At the r2SCAN meta-GGA level, ScHTe (P-6m2) shows a bulk over shear modulus of 1.41, a longitudinal sound speed of 5.21 km/s, a transverse sound speed of 3.15 km/s, a mean sound speed of 3.48 km/s, a Debye temperature of 405 K and a minimum lattice thermal conductivity of 0.98 W/(m K).
According to r2SCAN meta-GGA, AgZr4S8 (R-3m) has a states at the Fermi level of 0.41 per eV per atom.
According to r2SCAN+rVV10, SrGaBi (Pnma) has a states at the Fermi level per eV per atom of its element (Sr 4d) of 0.031, a states at the Fermi level per eV per atom of its element (Ga 4s) of 0.055, a states at the Fermi level per eV per atom of its element (Ga 4p) of 0.066, a states at the Fermi level per eV per atom of its element (Bi 6s) of 0.002 and a states at the Fermi level per eV per atom of its element (Bi 6p) of 0.070.
At the r2SCAN+rVV10 level, K2Mg2S3 (C2/c) shows a formation energy of -1.57 eV/atom.
At the r2SCAN meta-GGA level, CaAgGa (P-6m2) shows a volume of 22.2 Å³/atom.
At the r2SCAN meta-GGA level, SrIrGe (P213) shows an absorption of a small sphere in water (400 to 700 nm) of 19 μm²/μm³ and an absorption of a small sphere in water (700 to 1350 nm) of 8.5 μm²/μm³.
At the r2SCAN meta-GGA level, LaPdAg2 (Cmcm) shows a plasma frequency of 3.66 eV, a rms Fermi velocity of 5.35 ×10⁵ m/s, a resistivity times mean free path of 20.5 ×10⁻¹⁶ Ω m², a lowest plasma frequency of 2.38 eV, a highest plasma frequency of 4.26 eV and a resistivity times mean free path along best axis of 15.5 ×10⁻¹⁶ Ω m².
According to r2SCAN+rVV10 shifted to the HSE06 gap, C10H20N4O3 (P-1) has an onset of direct absorption at 1 per μm of 5.72 eV, a calculated onset above band gap of 0.25 eV, an onset of direct absorption at 10 per μm of 6.07 eV, a direct absorption at 589 nm of 0.00 per μm and an efficiency of an ideal solar cell 0.5 μm thick by direct absorption of 0.0 %.
According to r2SCAN+rVV10, CmBr3·6H2O (P2/c) has a net moment of 7 μB per formula unit and a magnetisation of 0.30 T.
According to r2SCAN meta-GGA, La3IrPd (C2/m) has a volume of 31.1 Å³/atom.
According to r2SCAN meta-GGA, NaLaTiO4 (P4/nmm) has an electrons per atom (filled shells, O 2p) of 4.9 and a band centre from the valence band top (filled shells, O 2p) of -1.86 eV.
At the r2SCAN meta-GGA level, Ag2CuPtO4 (P2/m) shows a bulk modulus of 139 GPa.